Calculated properties

At the r2SCAN on r2SCAN+rVV10 geometries level, a surface N atom (bonded to 2 H and 2 Si; donating 2 H bonds to N; 1.4 Å below the adsorbate-free surface's top heavy atom) beside intact adsorbed TiI4 on NH<sub>2</sub>/NH-terminated β-Si<sub>3</sub>N<sub>4</sub>(0001) with 6.0 NH<sub>2</sub> nm⁻² and 6.0 NH nm⁻² (coverage 0.67 per nm²) (remark: a bond of the surface opens) shows a Bader effective charge of nitrogen in the ground state of -1.82 e and a Bader charge of N with the core hole (hole charge included) of -1.56 e.